First-principles data

[r2SCAN-D4//ωB97X-D3(BJ)] dissociative electron attachment to gas-phase SiOF(OH) yielding F⁻ and SiO(OH) (remark: not checked against measurements): reaction threshold energy from thermochemistry at 0 K = 2.88 eV
[r2SCAN ΔSCF on r2SCAN+rVV10 geometries] clean monoclinic HfO2(001) surface, C atom (bonded to H and 2 C) of intact adsorbed acetylacetone (enol), coverage 0.95 × 10¹⁴ cm⁻² (remark: its lab check passed, but had no case like this; the surface is metastable, as it has a lower form; at best metastable, as a reacted form is lower; a bond of the surface opens): C 1s core ionization energy (relative to the vacuum level of the surface with no adsorbate, calibrated using one experimental peak) = 289.41 eV
[r²SCAN] In2O3 in the amorphous state, In atom (with a share of the trapped electrons; neighbours O at 2.11, 2.24, 2.24 and 2.27 Å; nearest metal In at 2.87 Å; 3.12 Å from the defect) at interstitial H (charge -1; as a hydroxyl; nearest metals In at 2.6 Å, In at 2.7 Å, In at 3.0 Å, In at 3.1 Å and In at 3.2 Å) (remark: a learned potential made the glass; it may ionize in a larger cell; metals trap two of the electrons, and in HSE06 such forms are almost never as stable as charge +1; includes a lasting rearrangement of the glass): change in atomic-sphere s occupancy Δns (same atom, with the defect minus without) = 0.10
[ωB97M-V/SMD//B3LYP-D4] first transition state in the wet etching of TiO2 by F⁻(aq), modeled as Ti-O bond breaking in the Ti(OH)2F-OTi(OH)3 cluster, 3 further explicit waters, etchant at 1 mol/L, a path on which the metal first binds the new group; at this point: Ti-F forms: bond order (Wiberg) of the Ti–O linkage to the departing fragment = 0.94, intrinsic atomic orbital partial charge on the central titanium atom = 1.56 e, leaving-oxygen IAO charge = -0.77 e, Ti-F WBO (bond being formed) = 0.09
[RPBE//rev-vdW-DF2] SiHF2* dissociation to SiF2* + H* at the (111) surface of iridium (remark: not checked against measurements): energy change of the surface reaction, each species adsorbed on its own = -0.93 eV
[ωB97M-V//r2SCAN+rVV10] Ge(100)-(2×1) with one SH and one H per dimer, all SH on the same side of the dimer row, reaction S-H* + HfCl4 → S-HfCl3* + HCl (first ligand exchange), 1.28 nm² slab cell (remark: not checked against measurements): ΔE_ads before reaction (negative if bound) = -1.02 eV, energy change on going from the separated reactants to the separated products = 0.10 eV, energy of reaction from isolated reactants to isolated products, at the best site identified = -0.05 eV, reaction energy from separated reactants to adsorbed products, before desorption = -0.17 eV, E_des of the gaseous product = 0.27 eV
[detailed balance with unit sticking on optB88-vdW//rev-vdW-DF2] CHCCHCHCCH adsorbate on Mo(111) (remark: the same calculation in rev-vdW-DF2 missed its lab check on binding energies): log10 of the rate constant for desorption in s⁻¹ at 200 °C = -52.4, log10 of the rate constant for desorption in s⁻¹ at 300 °C = -39.6, log10 of the rate constant for desorption in s⁻¹ at 400 °C = -30.7
[r2SCAN-D4/SMD//B3LYP-D4] H3PO4-promoted Si–O hydrolysis in water of Si(OSiH3)2(CH3)-OSiH3 (a cluster model of low-k organosilicate glass), 3 additional explicit H₂O, etchant at 1 mol L⁻¹, associative reaction path (remark: this method missed its lab check; the change with temperature is unreliable): log10 of the reaction rate per bond in 1/s from the Eyring equation at 80 °C with 1 M etchant = -4.3, log10 of the reaction rate per bond in 1/s from the Eyring equation at 160 °C with 1 M etchant = -3.1
[HSE] diamond cubic Si in Fd-3m, Sb on Si's site next to interstitial H, in its lowest form at each charge (remark: the pair may not be bound; a charge isn't stable at this strain): thermodynamic transition level +2/0 above the valence band edge for -2% biaxial strain on (001), in the most stable defect orientation = -0.110 eV, thermodynamic transition level +2/0 above the valence band edge for +2% biaxial strain on (001), in the most stable defect orientation = -0.063 eV, CTL (+2/0) from the valence band edge at -1% strain, [110] uniaxial loading, most favourable orientation = -0.040 eV
[scalar-relativistic r2SCAN] an isolated pair of neutral Cl and Ir atoms, lowest electronic state found, relative to the separate atoms (remark: not checked against measurements): pair potential V(r) at r = 0.3 Å = 7615.6 eV, pair potential V(r) at r = 0.35 Å = 5103.5 eV, pair potential V(r) at r = 0.4 Å = 3531.0 eV, pair potential V(r) at r = 0.45 Å = 2489.8 eV, pair potential V(r) at r = 0.5 Å = 1792.6 eV, pair potential V(r) at r = 0.6 Å = 992.4 eV
[a collision-limit estimate on ωB97M-V//PBE0-D3(BJ)] gas-phase reaction ZrCl3(NC4H8) → ZrCl3 + NC4H8, NC4H8: pyrrolidino (remark: not checked against measurements): upper bound on log10(k∞/s⁻¹) at 200 °C = -21.6, upper bound on log10(k∞/s⁻¹) at 300 °C = -14.5, upper bound on log10(k∞/s⁻¹) at 400 °C = -9.5
[HISS] O vacancy near the SiO2/4H-SiC interface on the polar basal-plane faces, 0.7 Å into the amorphous SiO2 from interface 2, the C face, (000-1), of 4H-SiC against SiO2, at a site bonded to 1 C + 1 Si (remark: one site in one model; the defect moves or rebonds away from this site; the same calculation in HSE06 missed its lab check): disproportionation energy U_eff for 2 D^q → D^(q+1) + D^(q−1), q = -1 = -0.84 eV